Simulation summary

Compound; System; Method; Remark; Initial-state Zn 1s binding-energy shift (relative to its element's mean in the defect-free film) [eV]; Initial-state Zn 1s binding-energy shift (relative to the same atom without the defect) [eV]
non-crystalline Ga-Zn oxide of metal composition Ga:Zn = 1:2; "Zn atom (bonded to 4 O; 2.41 Å from the defect) at interstitial H (charge +1; as a hydroxyl; nearest metals Zn at 2.3 Å, Zn at 2.4 Å, Ga at 2.6 Å, Zn at 2.7 Å and Zn at 3.1 Å)"; DFT (r2SCAN); "not checked against measurements; a learned potential made the glass; includes a lasting rearrangement of the glass; without the cell's charged background, about 0.2 eV higher per unit of positive charge; with the core hole its sign may differ"; 0.14; -0.04